At the LDA level, the cubic titanium(IV) sulfide(001) surface (#227) (d_slab = 12.0 Å) (remark: doubtful: it includes the strain energy of another functional's geometry) shows a surface energy per unit area of 0.60 J/m².
At the r2SCAN+SOC level, a (001) slab of Au2Pd (thickness ~12 Å, Cu replacing the outermost Au atoms) shows an average DOS within approximately ±0.2 eV of the Fermi level of 0.361 states/eV per atom.
At the PBEsol level, a neutral vacancy on the Ti sublattice (V_{Ti}) (site 1 of 3) in Ti3TaSi4 (#47) (32-atom cell, chemical potentials of the pure elements) shows a formation enthalpy of 2.12 eV.
According to PBE, ScSi2NbO8 (#119) has an a-axis length of 6.549 angstrom and a c of 5.959 angstrom.
According to revPBE+D3(BJ), MgCaGe4O10 (#1) (remark: doubtful: it includes the strain energy of another functional's geometry) has a ΔE_mix vs. P-1 CaGe2O5 and P-1 MgGe2O5 of 18.53 meV/atom.
According to LDA, AlGaScInO6 (#146) has a θD from elastic constants of 625.8 K.
At the PBEsol level, ordered Mg0.25Hg0.25Zn0.5S (#156) shows a mh* (harmonic average over directions) of 0.410 m_0, an isotropic shear modulus μ (Hill approximation) of 21.90 GPa, a modulus of elasticity (Hill average) of 59.20 GPa, an elastic constant C11 of 94.74 GPa and an elastic constant C12 of 51.06 GPa.
According to PBE, the bcc molybdenum(111) surface (d_slab = 5.5 Å) has a WF of 3.98 eV. When it is measured, the work function is 4.3 eV (single crystal, (111) face, thermionic emission).
At the r2SCAN+SOC level, PbBi (P4/mmm) shows an average DOS within approximately ±0.2 eV of the Fermi level of 0.499 states/eV per atom and a mean magnitude of the group velocity on the Fermi surface of 10.06 10⁵ m/s.
At the PBEsol level, Zn substituting for Al (Zn_{Al}) (site 1 of 3) in ordered Ga0.4Al0.6As0.8Sb0.2 (#160) (on 1 of 12 sublattice sites) shows an energy of substitution of 0.73 eV.
According to r2SCAN, the laurionite-type HPbOBr(100) surface (d_slab = 7.3 Å) has a conduction band minimum below the vacuum level of 3.43 eV.
At the HSE06@PBE level, a (110) film of ZrSnS4 (about 8 Å thick ({100} on the underlying cubic axes), with Se for the outermost S) shows an IP of 6.61 eV.
At the PBEsol level, Mo5Ti (#10) shows an average DOS within approximately ±0.2 eV of the Fermi level of 0.604 states/eV per atom.
At the rSCAN level, a sheet of PbI2 (Cmce) (1 layer) shows a conduction band minimum below the vacuum level of 3.71 eV.
At the PBE level, the rock-salt niobium(IV) carbide(001) surface (d_slab = 13.3 Å) shows a WF of 3.66 eV. In the lab, NbC (Fm-3m) shows a work function of 3.8 eV.
At the PET-OMat-S (machine-learned potential) level, the RuNi(110) surface (#123) (d_slab = 10.9 Å) shows a surface energy per unit area of 2.45 J/m².